B1 calcium polonide by r²SCAN+rVV10 → formation energy -1.63 eV per atom
orthorhombic Cu14PtPd [Amm2] by r²SCAN → computed band gap with spin-orbit coupling 0.00 eV
triclinic C16H15ClN2O [P-1] by r²SCAN+rVV10 → formation energy -0.09 eV per atom
Ta3Nb7 [C2/m] by r²SCAN → elastic constant (C44) 46.3 GPa, elastic constant (C55) 52.9 GPa, elastic constant (C66) 42.9 GPa, elastic constant (C15) 7.3 GPa, elastic constant (C25) -11.9 GPa, elastic constant (C35) 4.0 GPa